According to GGA-PBEsol, a (010) slab of Al<sub>7</sub>Co (C2/m) (slab thickness = 7.1 Å) has an average nearest-neighbor distance of 2.596 Å, a geometric slab thickness excluding atomic radii of 5.893 Å and a minimum distance between any two atoms of 2.401 Å. According to PBE+D3(BJ), a freestanding sheet of TaBiSe<sub>4</sub> (Cm) (2 monolayers) has an average nearest-neighbor distance of 2.628 Å, a thickness between the outermost atoms of 9.759 Å and a mean layer spacing of 6.233 Å. According to GGA-PBEsol, a (001) slab of rutile SnO<sub>2</sub> (slab thickness = 6.4 Å) has an average nearest-neighbor distance of 1.988 Å, a geometric slab thickness excluding atomic radii of 5.123 Å and a minimum distance between any two atoms of 1.970 Å. At the GGA-PBE level, a (111)-cut slab of Ir<sub>3</sub>Zr (thickness of about 9 Å, with substitution of the outermost Ir by Al) shows an average nearest-neighbor distance of 2.716 Å, a thickness between the outermost atoms of 6.937 Å and a distance from a substituent to the closest unsubstituted atom of the slab of 2.766 Å. According to GGA-PBEsol, a (10-10) slab of AgCo (P6<sub>3</sub>/mmc) (slab thickness = 9.2 Å) has an average nearest-neighbor distance of 2.488 Å, a geometric slab thickness excluding atomic radii of 7.361 Å and a minimum distance between any two atoms of 2.307 Å. According to GGA-PBE, the (101) surface of WPt (P4/mmm) (11.4 Å film) has an average nearest-neighbor distance of 2.708 Å, a geometric slab thickness excluding atomic radii of 9.104 Å and a minimum distance between any two atoms of 2.675 Å. According to GGA-PBE, a (110) slab of L10 ZnNi (slab thickness = 3.8 Å) has an average nearest-neighbor distance of 2.450 Å, a geometric slab thickness excluding atomic radii of 2.270 Å and a minimum distance between any two atoms of 2.414 Å. According to GGA-PBEsol, a (11-20) slab of ordered Mg<sub>0.5</sub>Cd<sub>0.5</sub>Te (P3m1) (slab thickness = 4.6 Å) has an average nearest-neighbor distance of 2.736 Å, a geometric slab thickness excluding atomic radii of 2.803 Å and a minimum distance between any two atoms of 2.727 Å. According to LDA, Zn2AsBr(11-20) (R3m, rhombohedral) (4.1 Å film) has an average nearest-neighbor distance of 2.336 Å, a geometric slab thickness excluding atomic radii of 2.990 Å and a minimum distance between any two atoms of 2.301 Å. According to GGA-PBE, a (11-20) slab of ordered ZnSe<sub>0.4</sub>Te<sub>0.6</sub> (R3m) (slab thickness = 6.4 Å) has an average nearest-neighbor distance of 2.532 Å, a geometric slab thickness excluding atomic radii of 4.790 Å and a minimum distance between any two atoms of 2.417 Å. At the GGA-PBEsol level, the (11-20) surface of Au2CuSn3 (R-3c) (11.1 Å film) shows an average nearest-neighbor distance of 2.663 Å, a geometric slab thickness excluding atomic radii of 9.560 Å and a minimum distance between any two atoms of 2.599 Å. According to GGA-PBE, a (11-20) slab of MoZr<sub>3</sub>N<sub>4</sub> (P-6m2) (slab thickness = 7.8 Å) has an average nearest-neighbor distance of 2.136 Å, a geometric slab thickness excluding atomic radii of 6.284 Å and a minimum distance between any two atoms of 2.025 Å.